{"formula": "a-Ta2O5 functionalized with OH at 4.7 groups/nm²", "case": "Cl atom (bonded to Mo; accepting an H bond from O; Cl-Mo 2.36 Å) of intact adsorbed MoO2Cl2, surface concentration Γ = 0.79 nm⁻²", "xc": "r²SCAN+rVV10", "remark": "one small patch, and a learned potential made the glass; the surface is metastable, as it has a lower form", "H-bond distance as acceptor, measured to the H on the donor O [angstrom]": 2.24, "vertical distance above the highest heavy atom of the adsorbate-free surface [angstrom]": 0.1}